[r2SCAN+rVV10] 180° polarization domain wall on (112̄0) in wurtzite-structure Al₀.₀₈₃In₀.₉₁₇N, {11-20} inversion domain boundary, 240 sites, one random draw of the alloy disorder: average bond length of Al in the domain interior = 1.925 Å, average bond length of In in the domain interior = 2.156 Å, Al mean bond length (domain wall) = 1.917 Å, In mean bond length (domain wall) = 2.151 Å